DFT results

Crystal & System & Functional & Remark & Result \\
\hline
amorphous HfO2 surface bearing 6.7 OH groups per nm² & reaction O-H* + Hf(MeCp)2Me(OMe) → O-Hf(MeCp)2(OMe)* + CH4 (Hf(MeCp)2Me(OMe) = methoxo(methyl)bis(methylcyclopentadienyl)hafnium) at a full inhibitor layer of butylphosphonic acid (bound by BuPO3H2 + OH* → PC4H10O3* + H2O; 3.3 per nm²), less one molecule per cell,, surface cell area 1.19 nm² & r²SCAN+rVV10 & not checked against measurements; an unconfirmed saddle; one patch of a glass that a learned potential made & transition-state energy (relative to the separated reactants) -0.29 eV; activation barrier (from the adsorbed state) 0.86 eV; shift of the transition-state energy by the inhibitor (inhibited less uninhibited surface, each at its best site) 0.33 eV \\
amorphous SiO2 with 4.1 OH per nm² & reaction O-H* + AlMe3 → O-AlMe2* + CH4 (AlMe3 = trimethylaluminium) at a full inhibitor layer of acetic acid (bound by AcOH + OH* → C2H3O2* + H2O; 3.4 per nm²), 1.45 nm² cell & rev-vdW-DF2//r²SCAN+rVV10 & not checked against measurements; one patch of a glass that a learned potential made; the slab has a lower form & transition-state energy (relative to the separated reactants) -0.03 eV; activation barrier (from the adsorbed state) 1.03 eV; shift of the transition-state energy by the inhibitor (inhibited less uninhibited surface, each at its best site) 0.76 eV; reaction energy (from the separated reactants to the adsorbed products) -2.42 eV; reaction energy (from the separated reactants to the separated products) -2.25 eV \\
bare W(110) slab & reaction Mo(CO)6 → Mo(CO)5* + CO* at a full inhibitor layer of trimethylamine (bound by NMe3 → C3H8N* + ½ H2; 3.4 per nm²), surface cell area 1.48 nm² & r²SCAN+rVV10 & not checked against measurements; other bonds change too; the inhibitors move aside, over an unknown barrier; the top may be a constrained point on the way into the layer & transition-state energy (relative to the separated reactants) 0.14 eV; shift of the transition-state energy by the inhibitor (inhibited less uninhibited surface, each at its best site) 5.74 eV \\
Mo(110), with half a layer of O in threefold hollows (2×1) & reaction Hf(NMe2)4 → Hf(NMe2)3* + NMe2* (Hf(NMe2)4 = tetrakis(dimethylamido)hafnium), 1.12 nm² cell & optB88-vdW//r²SCAN+rVV10 & r2SCAN+rVV10 missed its lab check on barriers; from a constrained structure, not a true saddle & transition-state energy (relative to the separated reactants) 0.06 eV \\
bare Ru(0001) & reaction Hf(MeCp)2Me(OMe) → C14H19HfO* + H* (by C-H scission; Hf(MeCp)2Me(OMe) = methoxo(methyl)bis(methylcyclopentadienyl)hafnium) at a full inhibitor layer of butylphosphonic acid (bound by BuPO3H2 → PC4H10O3* + ½ H2; 5.7 per nm²), less one molecule per cell,, 1.57 nm² cell & rev-vdW-DF2//r²SCAN+rVV10 & not checked against measurements; a higher saddle may lie on the way; an unconfirmed saddle; the reference layer relaxed to a lower form & transition-state energy (relative to the separated reactants) 2.62 eV; activation barrier (from the adsorbed state) 3.35 eV; shift of the transition-state energy by the inhibitor (inhibited less uninhibited surface, each at its best site) 4.35 eV \\
amorphous Al2O3 with 7.2 OH per nm² & reaction Mo(CO)6 → Mo(CO)5* + CO at a full inhibitor layer of butylamine (bound by BuNH2 + OH* → C4H10N* + H2O; 3.6 per nm²), less one molecule per cell,, 1.11 nm² cell & optB88-vdW//r²SCAN+rVV10 & not checked against measurements; an unconfirmed saddle; one patch of a glass that a learned potential made; the slab has a lower form & transition-state energy (relative to the separated reactants) 0.26 eV; activation barrier (from the adsorbed state) 1.11 eV \\
a-Si3N4 with 4.3 NH2/nm² and 4.3 NH/nm² & reaction [CHO2]* + MoCl5 → Cl* + [CHO2]MoCl4 at a full inhibitor layer of HCOOH (bound by HCOOH + NH2* → CHO2* + NH3; 4.3 per nm²), surface cell area 1.16 nm² & rev-vdW-DF2//r²SCAN+rVV10 & not checked against measurements; its edge-sharing tetrahedra may be unusually reactive; one patch of a glass that a learned potential made; the slab has a lower form & transition-state energy (relative to the separated reactants) 1.21 eV; activation barrier (from the adsorbed state) 2.13 eV; reaction energy (from the separated reactants to the adsorbed products) -0.56 eV; reaction energy (from the separated reactants to the separated products) 0.35 eV \\
bare Cu(111) slab & reaction Ru(chd)(CO)3 → Ru(chd)(CO)2* + CO* (Ru(chd)(CO)3 = tricarbonyl(1,3-cyclohexadiene)ruthenium), surface cell area 0.88 nm² & rev-vdW-DF2//r²SCAN+rVV10 & r2SCAN+rVV10 missed its lab check on barriers & transition-state energy (relative to the separated reactants) -0.43 eV \\